First-principles data

Within GGA-PBE, LuBiO₄ (P2/c, monoclinic) is found to have a shear elastic modulus of 35 GPa and an elastic modulus (E) of 96 GPa.

Within r²SCAN, TaWB₄ (P6₃mc, hexagonal) is found to have a magnetic moment per atom of 0.00 μB per atom.

CaZrO₃ (Cc, monoclinic) (NSP calculation) was studied in r²SCAN, where its calculated density equals 4.57 g cm⁻³ and its cohesive energy per atom equals 6.85 eV per atom. As measured, CaZrO3 (perovskite type, Pnma) has a density of 4.621 g/cm³ (X-ray cell volume).

Within r²SCAN, Pb₄PrTe₅ (R-3m, rhombohedral) is found to have a cell volume per atom of 35.3 Å^3/atom.

NaCuTe (P4/nmm, tetragonal) was studied in GGA-PBE, where its E_form equals -0.48 eV per atom.

Ni3(TeO3)2Br2 (R-3m) was studied in r²SCAN+rVV10, where its calculated density equals 5.21 g cm⁻³ and its cohesive energy per atom equals 4.02 eV per atom.

LuMgRh₄Bi₂ (R-3m, rhombohedral) was studied in r²SCAN, where its calculated density equals 12.03 g cm⁻³, its cohesive energy per atom equals 4.46 eV per atom and its N(E_F) equals 0.81 per eV per atom.

Mn₂GeO₄ (Fd-3m, cubic) was studied in r²SCAN, where its calculated density equals 5.28 g cm⁻³ and its cohesive energy per atom equals 5.00 eV per atom. Measurements on Mn2GeO4 (high-pressure form, orthorhombic, Pbam) find a density of 5.69 g/cm³ (X-ray density, X-ray diffraction).

Within GGA-PBE, NaLiTe (P-62m, hexagonal) is found to have a calculated density of 3.51 g cm⁻³, an energy relative to the most stable decomposition products of 26 meV/atom and a cohesive energy per atom of 2.68 eV per atom.

Within r²SCAN, NiMn2O4 (Imma) is found to have a magnetic moment per atom of 0.86 μB per atom. In the lab, NiMn2O4 (Fd-3m) shows a saturation moment per atom of 0.0943 μB (cation distribution parameter y = 0.80).

Within r²SCAN, jacutingaite (HgPt₂Se₃) is found to have a Se p contribution to the DOS at the Fermi level of 41 %.

MnCo₂Ru (F-43m, cubic) was studied in r²SCAN, where its maximum magnetic moment on an individual atom equals 3.47 μ_B, its magnetization equals 2.03 T, its absolute value of the spin polarization at E_F equals 18 % and its FM stabilisation energy against the most favourable competing order equals 40 meV per magnetic atom.

TlSbSe₂ (Pm, monoclinic) was studied in r²SCAN+rVV10, where its E_form equals -0.36 eV per atom.

SrRu₆As₄ (P-6m2, hexagonal) was studied in GGA-PBE, where its bulk elastic modulus equals 184 GPa.

Within r²SCAN+U, Mn₂Fe₃F₁₅ (C2/c, monoclinic) is found to have a current spin polarization along the optimal direction of 0.0 %, a maximum altermagnetic splitting ΔE_max of 0.00 eV, an average altermagnetic (AM) splitting of opposite-spin bands of 0.000 eV and an altermagnetic (AM) stabilisation energy ΔE = min(E_non-AM) − min(E_AM) of -1.8 meV per magnetic atom.

CaBeAsH (P3m1, trigonal) was studied in GGA-PBE, where its magnetic moment per atom equals 0.00 μB per atom.

MnNiP (P4/nmm, tetragonal) was studied in r²SCAN+rVV10, where its cell volume per atom equals 12.1 Å^3/atom.

Within HSE06, KN3 (C2/m) is found to have a calculated band gap of 5.29 eV.

Within r²SCAN, Na₆(C₂)(CN₂)₂ (Fmmm, orthorhombic) is found to have a calculated band gap of 4.46 eV.

Sc₂Ni₂Ga (Immm, orthorhombic) was studied in r²SCAN, where its shear elastic modulus equals 43 GPa and its elastic modulus (E) equals 115 GPa.

K₂YGaTe₄ (I-4, tetragonal) was studied in HSE06, where its calculated band gap equals 2.08 eV.

Within HSE06, HfSnS₃ (Pnma, orthorhombic) is found to have a calculated band gap of 1.83 eV.

CuGa₅S₄ (I-4, tetragonal) was studied in r²SCAN, where its magnetic moment per atom equals 0.00 μB per atom.

Within HSE06, FeGaS3 (Cm) is found to have a calculated minimum direct band gap of 2.10 eV.